Simulation summary

At the HSE06 level, trigonal DyYO2(CN2) (P3m1, #156) (remark: 4f levels left out) shows a computed VBM–CBM gap of 5.19 eV. According to r2SCAN+rVV10, RbAg2PS4 (I-42m) has a computed VBM–CBM gap of 1.55 eV. According to r2SCAN + spin-orbit coupling, monoclinic Cs3Ta2S11 (P2_1/c, #14) has a spin splitting of the valence band of 0.00 meV, a linear spin-splitting coefficient for holes of 0.00 eV Å, a conduction band spin-splitting energy of 0.00 meV and a k-linear conduction-band spin-splitting coefficient of 0.00 eV Å. At the r²SCAN level, orthorhombic KCuAm2S4 (Cmcm, #63) shows an absolute value of the spin moment μ_S at the Cu site (SOC included) of 0.13 μB, an absolute value of the spin moment μ_S at the Am site (SOC included) of 5.71 μB and a net spin moment with SOC of 11.70 μB per formula unit. According to r2SCAN+rVV10, C14H16N2 (P21/c) has a B/G of 2.42, a longitudinal acoustic velocity of 3.96 km s⁻¹, a transverse sound velocity of 2.04 km s⁻¹, an average speed of sound of 2.29 km s⁻¹, a Debye temp. of 335 K and a minimum lattice thermal conductivity of 1.1 W/m-K. At the r2SCAN+rVV10 level, Ba6PtAs2 (C2/m) shows a shear modulus G of 5.7 GPa, an E-modulus of 15.0 GPa, a Poisson's ratio of 0.32, a D_calc of 4.33 g/cm³, a K of 13.4 GPa and a universal anisotropy factor A_U of 2.9. At the r2SCAN+rVV10 level, BaCl2 (P-62m) shows an average electron effective mass of 0.61 m_0. According to r²SCAN, cubic Mg4Rh7As6 (Im-3m, #229) has an electric field gradient V_zz at Mg of 2.66 ×10²¹ V/m², a Mg-site field-gradient asymmetry parameter of 0.00, a Mg NQCC (absolute value) of 12.8 MHz, a frequency of the uppermost Mg NQR line of 3.84 MHz, an electric field gradient V_zz at As of -1.73 ×10²¹ V/m² and an As-site field-gradient asymmetry parameter of 0.00. According to r²SCAN, hexagonal Hf3Zr3NiBi2 (P-62m, #189) has a DOS(E_F) of 0.63 per eV per atom. At the r²SCAN level, orthorhombic Ca3Pt2Ag (Cmmm, #65) shows a colour parameter L* of 85, an a* of 1, a CIELAB yellow-blue coordinate b* of 12 and a chroma (C*_ab) of 12. According to r²SCAN, Ca4OCl6 (P63mc) has an effective mass of electrons in the (001) plane of 3.1 m_0 and an electron effective mass along the c axis of 2.8 m_0. According to r²SCAN, Y4AuCSb (Cmcm) has a DOS at E_F with SOC of 0.30 per eV per atom.